First-principles data

According to r²SCAN+D3(BJ), Bi6SeS5Te3 (space group Cm) has a formation energy of -0.41 eV atom⁻¹.